Calculated properties

Tl2Mn(H2P2O7)2·2H2O (No. 2)
functional: r2SCAN+U and HSE06
low-frequency dielectric constant: 8.2